Formula & Space group & System & Method & Remark & Result \\
\hline
ZrTiVN3 & P3m1 & - & GGA-PBEsol & - & formation energy from the elements -1.6 eV/atom \\
FeSi-type CrSi & - & neutral point defect Si$_\text{Cr}$, 32-atom cell, Si-rich & r²SCAN & doubtful: it includes the strain energy of another functional's geometry & defect formation energy 0.9 eV \\